[HSE06] substitutional Al on the Si site near the interface of Si3N4 on the polar faces of Al0.25Ga0.75N, 0.8 Å into the amorphous Si3N4 from interface 2, the N face, (000-1), of Al0.25Ga0.75N against Si3N4, at a site bonded to 4 N (remark: one site in one model; this method missed its lab check): ε_vert(0→-1) − E_VBM(Al0.25Ga0.75N) = 1.99 eV, energy gained by relaxing the defect in charge state -1 from the geometry of charge state 0 = 0.96 eV, mass-weighted displacement ΔQ between charge states 0 and -1 = 1.7 amu^½ Å
[HSE06] N vacancy close to the SiO2/Al0.25Ga0.75N interface for the two polar orientations of Al0.25Ga0.75N, interface 2: N-polar Al0.25Ga0.75N(000-1) against SiO2, site 5.9 Å into Al0.25Ga0.75N with 2 Al and 2 Ga neighbours (remark: one site in one model; a metastable level; not converged with the cell's size; an unsure charge correction; this method missed its lab check; includes rebonding): ε_vert(+2→+1) − E_VBM(Al0.25Ga0.75N) = 2.19 eV, energy gained by relaxing the defect in charge state +1 from the geometry of charge state +2 = 1.13 eV, ε_vert(+1→+2) − E_VBM(Al0.25Ga0.75N) = -0.24 eV, energy gained by relaxing the defect in charge state +2 from the geometry of charge state +1 = 1.31 eV, mass-weighted displacement ΔQ between charge states +2 and +1 = 13.5 amu^½ Å